First-principles data

Within r2SCAN meta-GGA, Li3AmP2 in P-3m1, no. 164 is found to have an Am-projected spin moment magnitude from a calculation with spin-orbit coupling of 5.85 μB. Within r2SCAN+U, SrBiFeTiO6 in R3, no. 146 is found to have a Fe-projected spin moment magnitude from a calculation with spin-orbit coupling of 3.97 μB. K5AmO6 in C2/m was studied in r2SCAN meta-GGA, where its Am-projected spin moment magnitude from a calculation with spin-orbit coupling equals 0.23 μB and its total spin magnetization with SOC equals 0.38 μB per formula unit. BaPdCm2O5 in P4/mbm, no. 127 was studied in r2SCAN meta-GGA, where its Cm spin moment magnitude (with SOC) equals 6.13 μB. Y2NpPuO8 in Pmmm, no. 47 was studied in r2SCAN meta-GGA, where its Np-projected spin moment magnitude from a calculation with spin-orbit coupling equals 1.24 μB, its Pu-projected spin moment magnitude from a calculation with spin-orbit coupling equals 3.33 μB and its total spin magnetization with SOC equals 4.78 μB per formula unit. Within r2SCAN meta-GGA, Li12PuN6 in R-3 is found to have a Pu-projected spin moment magnitude from a calculation with spin-orbit coupling of 2.07 μB. Within r2SCAN+rVV10, LiTl2YbCl6 in P2_1/c, no. 14 is found to have an Yb-projected spin moment magnitude from a calculation with spin-orbit coupling of 0.80 μB and a total spin magnetization with SOC of 0.91 μB per formula unit. Within r2SCAN meta-GGA, Ba2PuRuO6 in Fm-3m is found to have a Pu-projected spin moment magnitude from a calculation with spin-orbit coupling of 3.23 μB, a Ru-projected spin moment magnitude from a calculation with spin-orbit coupling of 1.03 μB and a total spin magnetization with SOC of 1.86 μB per formula unit. Within r2SCAN+rVV10, Rb2Li2PuTe4 in C2/m, no. 12 is found to have a Pu-projected spin moment magnitude from a calculation with spin-orbit coupling of 4.31 μB. MoAt3 in P6_3/mcm, no. 193 was studied in r2SCAN+rVV10, where its Mo-projected spin moment magnitude from a calculation with spin-orbit coupling equals 2.21 μB. Within r2SCAN meta-GGA, Cr2RhTe4 in Fdd2, no. 43 is found to have a Cr-projected spin moment magnitude from a calculation with spin-orbit coupling of 3.40 μB, a Rh-projected spin moment magnitude from a calculation with spin-orbit coupling of 0.26 μB and a total spin magnetization with SOC of 7.03 μB per formula unit. Within r2SCAN+rVV10, Ba2PaSe2S2 in I4/mmm, no. 139 is found to have a Pa-projected spin moment magnitude from a calculation with spin-orbit coupling of 0.44 μB. Within r2SCAN meta-GGA, Gd3SnO in Pm-3m, no. 221 is found to have a Gd-projected spin moment magnitude from a calculation with spin-orbit coupling of 7.06 μB. K2WBr4F2 in C2/m, no. 12 was studied in r2SCAN+U+rVV10, where its W-projected spin moment magnitude from a calculation with spin-orbit coupling equals 0.84 μB. YbNi2 in Fd-3m, no. 227 was studied in r2SCAN meta-GGA, where its Yb-projected spin moment magnitude from a calculation with spin-orbit coupling equals 0.20 μB, its Ni-projected spin moment magnitude from a calculation with spin-orbit coupling equals 0.25 μB and its total spin magnetization with SOC equals 0.59 μB per formula unit. Within r2SCAN+rVV10, Na2YPaTe4 in P2/m, no. 10 is found to have a Pa-projected spin moment magnitude from a calculation with spin-orbit coupling of 1.31 μB. Within r2SCAN meta-GGA, Ti3Ir2Pt in Cmmm, no. 65 is found to have a Ti-projected spin moment magnitude from a calculation with spin-orbit coupling of 0.34 μB. Within r2SCAN meta-GGA, TaCoNiRu in Pmmm, no. 47 is found to have a Ta-projected spin moment magnitude from a calculation with spin-orbit coupling of 0.19 μB, a Co-projected spin moment magnitude from a calculation with spin-orbit coupling of 1.46 μB, a Ru-projected spin moment magnitude from a calculation with spin-orbit coupling of 0.36 μB and a total spin magnetization with SOC of 1.52 μB per formula unit. Ca2PbCuF8 in P-1, no. 2 was studied in r2SCAN meta-GGA, where its Cu-projected spin moment magnitude from a calculation with spin-orbit coupling equals 0.76 μB and its total spin magnetization with SOC equals 1.00 μB per formula unit. Tl4Ce3YS8 in R-3m, no. 166 was studied in r2SCAN+rVV10, where its Ce-projected spin moment magnitude from a calculation with spin-orbit coupling equals 0.98 μB and its total spin magnetization with SOC equals 2.97 μB per formula unit. Within r2SCAN+U, K3WCl2F6 in P-3m1, no. 164 is found to have a W-projected spin moment magnitude from a calculation with spin-orbit coupling of 0.41 μB. Within r2SCAN+U, PbFePuO5 in C2/c, no. 15 is found to have a Fe-projected spin moment magnitude from a calculation with spin-orbit coupling of 3.75 μB and a Pu-projected spin moment magnitude from a calculation with spin-orbit coupling of 2.63 μB. Within r2SCAN meta-GGA, Pd4Pt2Ag in R-3m, no. 166 is found to have a Pd-projected spin moment magnitude from a calculation with spin-orbit coupling of 0.21 μB, a Pt-projected spin moment magnitude from a calculation with spin-orbit coupling of 0.19 μB and a total spin magnetization with SOC of 1.16 μB per formula unit. Within r2SCAN+U, Cs3CuHg2F9 in C2/m is found to have a Cu-projected spin moment magnitude from a calculation with spin-orbit coupling of 0.79 μB. Hg2TcO2F4 in C2/m, no. 12 was studied in r2SCAN+rVV10, where its Tc-projected spin moment magnitude from a calculation with spin-orbit coupling equals 0.52 μB. RbCeHg2I8 in P-1, no. 2 was studied in r2SCAN+U, where its Ce-projected spin moment magnitude from a calculation with spin-orbit coupling equals 1.02 μB and its total spin magnetization with SOC equals 0.99 μB per formula unit. Fr2EuP2O7 in C2/c, no. 15 was studied in r2SCAN meta-GGA, where its Eu-projected spin moment magnitude from a calculation with spin-orbit coupling equals 6.74 μB and its total spin magnetization with SOC equals 6.98 μB per formula unit. C6H18FeHgN4Sb2Se5 in P-1 was studied in r2SCAN+rVV10, where its Fe-projected spin moment magnitude from a calculation with spin-orbit coupling equals 3.30 μB. MoO2Te in P-1, no. 2 was studied in r2SCAN+U, where its Mo-projected spin moment magnitude from a calculation with spin-orbit coupling equals 1.79 μB. Within r2SCAN+U, Sr2Mn2SnO8 in C2/m, no. 12 is found to have a Mn-projected spin moment magnitude from a calculation with spin-orbit coupling of 2.63 μB. Na4BiNp3S8 in R-3m, no. 166 was studied in r2SCAN meta-GGA, where its Np-projected spin moment magnitude from a calculation with spin-orbit coupling equals 3.52 μB and its total spin magnetization with SOC equals 11.61 μB per formula unit. Within r2SCAN meta-GGA, PuNi2GeH in Cmcm, no. 63 is found to have a Pu-projected spin moment magnitude from a calculation with spin-orbit coupling of 4.41 μB.